At the MACE-MPA-0 (machine-learned potential) level, HfMo3C2N2 (space group #156) shows a c44 of 101.5 GPa, a Poisson's ratio (Voigt–Reuss–Hill average) of 0.328, an isotropic aggregate VP of 6.688 km/s, a transverse wave speed cT in a polycrystalline solid of 3.384 km/s and an elastic Debye temperature θD of 511.0 K.
At the GAM level, TaHfMo4 (space group #164) (same cell size and shape as TaNbMo4) shows a computed energy gap of 0.00 eV.
According to vdW-DF2, BaRaCaWO6 (space group F-43m) has a G_VRH of 61.89 GPa, an E_VRH of 155.5 GPa, a c11 of 199.2 GPa, a c12 of 60.05 GPa and a c44 of 57.25 GPa.
At the PET-OMat-S (machine-learned potential) level, Cu2B2S3Se (space group #5) (+2% equibiaxial strain in (001), other strain components zero) shows an energy relative to the unstrained structure of 8.861 meV atom⁻¹ and a mean biaxial stress (tension positive) of 4.550 GPa.